First-principles data

At the HSE06 level, Si replacing Ga (SiGa) in silver cadmium gallium sulfide (AgCd2GaS4) (#121) shows a (+/0) CTL above the VBM of 2.07 eV and a (+/0) CTL below the CBM of 0.03 eV.
At the HSE06 level, N on Te's site in AgInTe2 (I-42d) shows a (0/−) CTL above the VBM of 0.03 eV and a (0/−) CTL below the CBM of 0.96 eV.
According to DD-RSH-CAM, an O-site vacancy (VO) in magnesium niobium oxide (Mg3Nb2O8) (#64) (site 8f at 0 0.24 0.23) (remark: further charges may be stable) has a (2+/+) CTL above the VBM of 5.50 eV, a (2+/+) CTL below the CBM of 2.45 eV, a (+/0) CTL above the VBM of 5.66 eV, a (+/0) CTL below the CBM of 2.29 eV, a (0/−) CTL above the VBM of 6.69 eV and a (0/−) CTL below the CBM of 1.26 eV.
At the HSE06 level, a Mo–Mg defect pair (MoIn–MgIn) in bixbyite In2O3 shows a (2+/+) CTL above the VBM of 1.98 eV and a (2+/+) CTL below the CBM of 0.63 eV.
According to DD-RSH-CAM, an O-site vacancy (VO) in grossular (Ca3Al2Si3O12) (remark: further charges may be stable) has a (2+/0) CTL above the VBM of 5.06 eV, a (2+/0) CTL below the CBM of 4.12 eV, a (0/−) CTL above the VBM of 8.37 eV, a (0/−) CTL below the CBM of 0.81 eV, a (−/2−) CTL above the VBM of 9.08 eV and a (−/2−) CTL below the CBM of 0.10 eV.
At the HSE06 level, a Ca-site vacancy (VCa) in huntite (CaMg3(CO3)4) (remark: further charges may be stable) shows a (−/2−) CTL above the VBM of 1.32 eV and a (−/2−) CTL below the CBM of 5.71 eV.
According to HSE06, H at an interstitial site (H_i) in Mg3TeSe2 (#9) has a (+/−) CTL above the VBM of 1.55 eV and a (+/−) CTL below the CBM of 1.70 eV.
At the HSE06 level, a Mg–La defect pair (MgHf–LaHf) in polar orthorhombic HfO2 (#29) shows a (0/−) CTL above the VBM of 0.95 eV, a (0/−) CTL below the CBM of 5.13 eV, a (−/3−) CTL above the VBM of 1.75 eV and a (−/3−) CTL below the CBM of 4.34 eV.
At the HSE06 level, Cr replacing Sn (CrSn) in chalcopyrite BeSnP2 shows a (0/−) CTL above the VBM of 0.63 eV, a (0/−) CTL below the CBM of 1.02 eV, a (−/2−) CTL above the VBM of 1.54 eV and a (−/2−) CTL below the CBM of 0.10 eV.
At the r2SCAN level, Mg on Sc's site next to Mg on Sc's site in cubic Sc2O3 (Ia-3) shows a (0/2−) CTL above the VBM of 0.53 eV.
According to r²SCAN with HSE06 band edges, H at an interstitial site (H_i) in strontium yttrium aluminum oxide (Sr6Y2Al4O15) (#5) has a (+/−) CTL above the VBM of 3.80 eV and a (+/−) CTL below the CBM of 1.93 eV.
At the r²SCAN+rVV10 with HSE06 band edges level, S vacancy in BiS2 (C2/m) (site 4i at 0.42 0 0.47) shows a (0/2−) CTL above the VBM of 1.21 eV and a (0/2−) CTL below the CBM of 0.49 eV.